First-principles data

According to r²SCAN, Au5Ba2Ge (Imm2, No. 44) has an absorption cross section per particle volume (C_abs/V) for a small sphere immersed in water, 400 to 700 nm of 22 μm²/μm³ and an absorption cross section per particle volume (C_abs/V) for a small sphere immersed in water, 700 to 1350 nm of 7.3 μm²/μm³.
According to r²SCAN, AlMn3Ti4 (P4/mmm, No. 123) has an absorption cross section per particle volume (C_abs/V) for a small sphere immersed in water, 400 to 700 nm of 9.3 μm²/μm³ and an absorption cross section per particle volume (C_abs/V) for a small sphere immersed in water, 700 to 1350 nm of 3.7 μm²/μm³.
At the r²SCAN level, Zn6FeMn (P4/mmm, No. 123) shows an absorption cross section per particle volume (C_abs/V) for a small sphere immersed in water, 400 to 700 nm of 18 μm²/μm³ and an absorption cross section per particle volume (C_abs/V) for a small sphere immersed in water, 700 to 1350 nm of 6.9 μm²/μm³.
At the r²SCAN level, CaRu6P4 (P-6m2) shows an absorption cross section per particle volume (C_abs/V) for a small sphere immersed in water, 400 to 700 nm of 13 μm²/μm³ and an absorption cross section per particle volume (C_abs/V) for a small sphere immersed in water, 700 to 1350 nm of 4.8 μm²/μm³.
At the r²SCAN level, La2MgPd4Ga3 (P-4m2) shows an absorption cross section per particle volume (C_abs/V) for a small sphere immersed in water, 400 to 700 nm of 28 μm²/μm³ and an absorption cross section per particle volume (C_abs/V) for a small sphere immersed in water, 700 to 1350 nm of 5.1 μm²/μm³.
According to r²SCAN, Zn2Ag4Ca (I4/mmm, No. 139) has an absorption cross section per particle volume (C_abs/V) for a small sphere immersed in water, 400 to 700 nm of 23 μm²/μm³ and an absorption cross section per particle volume (C_abs/V) for a small sphere immersed in water, 700 to 1350 nm of 2.7 μm²/μm³.
According to r²SCAN, Zn4PdY5 (P4/mmm, No. 123) has an absorption cross section per particle volume (C_abs/V) for a small sphere immersed in water, 400 to 700 nm of 19 μm²/μm³ and an absorption cross section per particle volume (C_abs/V) for a small sphere immersed in water, 700 to 1350 nm of 7.5 μm²/μm³.
At the r²SCAN level, GaZn3Pd4La2 (P-4m2, No. 115) shows an absorption cross section per particle volume (C_abs/V) for a small sphere immersed in water, 400 to 700 nm of 25 μm²/μm³ and an absorption cross section per particle volume (C_abs/V) for a small sphere immersed in water, 700 to 1350 nm of 5.0 μm²/μm³.